Calculated properties

Calculations on the (110) surface of TiCrH [Amm2] (8.7 Å film) with PBEsol (remark: doubtful) yield a specific surface energy of 2.54 J m-2.
With SevenNet-l3i5 (machine-learned potential), we obtain for the (010) surface of Sc4AlGaN6 [C2/m] (4.6 Å film) a specific surface energy of 2.40 J m-2.
Calculations on the (11-20) facet of ordered AlAs0.5Sb0.5 [#160] (film 18.7 angstroms in thickness) with PBEsol (remark: doubtful: it includes the strain energy of another functional's geometry) yield a specific surface energy of 0.63 J m-2.
Calculations on the (010) facet of ordered W0.5Mo0.5 [#65] (film 11.1 angstroms in thickness) with MACE-MPA-0 (machine-learned potential) yield a specific surface energy of 3.04 J m-2.
Calculations on the (101) facet of t-hafnium oxide (film 11.9 angstroms in thickness) with r2SCAN yield a specific surface energy of 1.34 J m-2.
Calculations on the (010) surface of TaNbO5 [P21/m] (5.8 Å film) with MACE-MPA-0 (machine-learned potential) yield a specific surface energy of 0.58 J m-2.
In the lab, Al2O3 (phase not stated) shows a mean surface energy of 0.905 J/m² (polycrystal). Calculations on the (11-20) facet of alumina [#160] (film 6.0 angstroms in thickness) with MACE-MPA-0 (machine-learned potential) yield a specific surface energy of 1.03 J m-2.
With LDA, we obtain for the (111) facet of antifluorite potassium hexachloroplatinate (film 5.8 angstroms in thickness) a specific surface energy of 0.19 J m-2.
With PBEsol, we obtain for the (110) facet of Fe2PtPd [#47] (film 6.5 angstroms in thickness) a specific surface energy of 2.05 J m-2.
With PBE, we obtain for the (10-10) facet of TaW2N3 [#190] (film 4.3 angstroms in thickness) a specific surface energy of 2.35 J m-2.
Calculations on the (11-20) facet of Ga2NP [#156] (film 3.6 angstroms in thickness) with PET-OMAD-S (machine-learned potential) yield a specific surface energy of 0.41 J m-2.
Calculations on the (11-20) facet of NiPt [#187] (film 9.4 angstroms in thickness) with vdW-DF-cx (remark: doubtful: it includes the strain energy of another functional's geometry) yield a specific surface energy of 2.60 J m-2.
With PET-OMAD-S (machine-learned potential), we obtain for the (11-20) facet of CdZn4S4Se [#160] (film 7.9 angstroms in thickness) a specific surface energy of 0.36 J m-2.
With PET-OMAD-S+D3(BJ) (machine-learned potential), we obtain for the (11-20) facet of ordered CdS0.5Se0.5 [#156] (film 4.3 angstroms in thickness) a specific surface energy of 0.51 J m-2.
With MACE-MPA-0 (machine-learned potential), we obtain for the (11-20) facet of In5P2AsSb2 [#160] (film 8.7 angstroms in thickness) a specific surface energy of 0.39 J m-2.
Calculations on the (100) facet of PtCu2 [#139] (film 6.9 angstroms in thickness) with rev-vdW-DF2 (remark: doubtful: it includes the strain energy of another functional's geometry) yield a specific surface energy of 2.08 J m-2.
Calculations on the (110) surface of BiNbTe4 [Imma] (11.4 Å film) with PBEsol yield a specific surface energy of 0.25 J m-2.
With LDA, we obtain for the (11-20) surface of Zn2SSe [R3m] (7.9 Å film) a specific surface energy of 0.64 J m-2.
Calculations on the (11-20) facet of zirconium nitride [#194] (film 11.1 angstroms in thickness) with r2SCAN (remark: doubtful: it includes the strain energy of another functional's geometry) yield a specific surface energy of 2.63 J m-2.
Calculations on the (11-20) surface of Tl3Cl2I [P-6m2] (4.6 Å film) with MACE-MPA-0 (machine-learned potential) yield a specific surface energy of 0.08 J m-2.
Calculations on the (110) surface of zinc-blende CdS [F-43m] (18.6 Å film) with WC (remark: doubtful: it includes the strain energy of another functional's geometry) yield a specific surface energy of 0.50 J m-2.
Calculations on the (110) facet of CaF2-type nickel disilicide (film 5.7 angstroms in thickness) with PBE (remark: doubtful: it includes the strain energy of another functional's geometry) yield a specific surface energy of 1.30 J m-2.
With SevenNet-l3i5 (machine-learned potential), we obtain for the (110) facet of MnAu2 [#139] (film 11.8 angstroms in thickness) a specific surface energy of 0.76 J m-2.
With PET-OMat-S (machine-learned potential), we obtain for the (001) surface of rock-salt ScBi [Fm-3m] (14.9 Å film) a specific surface energy of 0.47 J m-2.